Computed values

Sr<sub>2</sub>AlNbO<sub>6</sub> (Fm-3m) by r2SCAN+rVV10 → hole self-trapping energy 0.20 eV, separation between the STH level and the top of the valence band 0.93 eV
LaPoI (P21/c), interstitial H by the study of a defect (r2SCAN, against HSE06's band edges) → energy of formation of the defect with the Fermi energy at the gap centre, in the growth limit that favours it 1.31 eV
F–Si(O)–S–Si–CCH surface dimer (ε = +1%) by r2SCAN ΔSCF with a full core hole → right-atom Si 2p core level shift 1.09 eV
LiZnAlF<sub>6</sub> (Cmmm) by r²SCAN → ρ<sub>calc</sub> 3.82 g/cm3, energy relative to the most stable decomposition products 7 meV/atom, E<sub>coh</sub> 4.61 eV/atom
Rb<sub>2</sub>Pd(NO<sub>2</sub>)<sub>2</sub>Cl<sub>2</sub> (Cmce) by HSE → computed band-gap energy 3.60 eV
WSiO<sub>5</sub> (P4/n) by HSE → computed band-gap energy 4.81 eV
Cu2Al2HTe4 (P1) by r²SCAN → formation energy -0.22 eV/atom
ZrO<sub>2</sub> with a vacant 4-coordinated lattice site at Δμ(O) = −2 eV by VASP (PBEsol, Makov-Payne) (remark: Fermi level 2 eV below the conduction edge) → formation energy 2.40 eV
Tm<sub>3</sub>Cu<sub>4</sub>Ga<sub>4</sub> (Immm) by r²SCAN (remark: 4f moments left out) → net spin moment 0.00 μB/atom
(101) Sc<sub>2</sub>Au surface (Pnma) by r²SCAN → WF 3.58 eV
La<sub>2</sub>TeS<sub>2</sub> (P-3m1) by a learned potential, on slabs that it relaxed and DFT didn't → area-weighted surface energy of the Wulff shape (MLIP-relaxed slabs, no DFT relaxation) 0.60 J m-2, Wulff area fraction of the main facet family from slabs relaxed with a machine-learning potential but not with DFT 77 %, equilibrium morphology flatness from MLFF-optimised slabs without DFT re-optimisation 1.04, elongation of the Wulff polyhedron based on surface slabs relaxed by a machine-learned force field instead of DFT 1, ECS sphericity from MLFF-relaxed slabs without DFT relaxation 0.86
K<sub>2</sub>HfCl<sub>6</sub> (I4/m), S replacing Cl (SCl) by r2SCAN+rVV10, against HSE06's band edges → depth of the donor charge transition level from the CBM 3.53 eV, acceptor CTL w.r.t. VBM 2.43 eV, trap depth of the deepest defect level, relative to the nearest band edge 2.43 eV
Ti<sub>3</sub>Nb<sub>2</sub>Ge<sub>3</sub> (I4/m) by r²SCAN → average volume per atom 16.1 Å³/atom
cancrinite-type AlPO<sub>4</sub> at 3.6 bar and 360 K, CF4 alone by our DFT code (PBE-D4) → −ΔH<sub>ads</sub> 35.4 kJ mol⁻¹, diffusion barrier 0.153 RT, log10 of the Henry adsorption constant in mmol/(g bar) 0.902
NaBaH<sub>3</sub> (R-3c) by GGA-PBE → average volume per atom 16.1 Å³/atom
Hf<sub>5</sub>Ge<sub>3</sub>Si (P6<sub>3</sub>/mcm) by r²SCAN → net spin moment 0.00 μB/atom
LaCoSb2 (P4/nmm) by r2SCAN+rVV10 → ρ<sub>calc</sub> 7.51 g/cm3, density of states at the Fermi level 0.413 per eV per atom
0.5 µm, 2×10¹⁵ cm⁻³ doped (GeSi)(Si) layer by GGA-PBEsol → formation energy with respect to the binary compounds 7.9 meV/atom
LaCoSi (P4/nmm) by GGA-PBEsol → ρ<sub>calc</sub> 6.55 g/cm3, density of states at the Fermi level 0.44 per eV per atom
GdY<sub>2</sub>Zn<sub>3</sub> (P4/mmm) by r²SCAN → ρ<sub>calc</sub> 6.45 g/cm3, energy relative to the most stable decomposition products 1 meV/atom, E<sub>coh</sub> 3.15 eV/atom, density of states at the Fermi level 0.78 per eV per atom
(100) CaPtZnSi<sub>2</sub> surface (I4mm) by r²SCAN → WF 4.17 eV
Al2O3: α-Al2O3 with 4 N added and 2 O removed, in charge state −2, structure 94265b by our DFT code (PBEsol) → energy referenced to the starting point -2.48 eV
AcAl<sub>3</sub>C<sub>3</sub> (Pm-3n) by r²SCAN → weighted surface energy of the Wulff shape 1.07 J m-2, equilibrium crystal shape (ECS) flatness 1, elongation of the equilibrium crystal habit 1, equilibrium morphology sphericity 0.95, 5 nm particle formation energy -0.040 eV/atom
PbAcI (P-3m1) by vdW-DF-cx → E<sub>exfol</sub> 11.8 meV Å⁻²